DFT results

r2SCAN on HSE06 geometries gives Va(O) in bixbyite indium oxide (charge +1, spin 1/2, about C1 symmetry, nucleus: In with 5 O at 2.08 to 2.19 Å, with the most spin) (remark: probably depends on the cell's size; the isotropic part lacks core polarization) an isotropic hyperfine coupling constant a_iso for ¹¹⁵In of 766 MHz and an anisotropic ¹¹⁵In hyperfine interaction constant b (A∥ = a + 2b) of 14.8 MHz. PBEsol on HSE06 geometries predicts that a nearest-neighbor Li(Zn)–N(O) pair in IGZO [P2/m, no. 10] (Ga and Zn ordered in rows, charge +3, spin 1/2, on the O site with 2 Ga and 2 Zn at a mean 1.99 Å, about C1 symmetry, nucleus: In with 6 O at 2.08 to 2.24 Å, 3.05 Å from the atom with the most spin) (remark: the isotropic part lacks core polarization) has an isotropic hyperfine coupling constant a_iso for ¹¹⁵In of 61.1 MHz and an anisotropic ¹¹⁵In hyperfine interaction constant b (A∥ = a + 2b) of 4.66 MHz.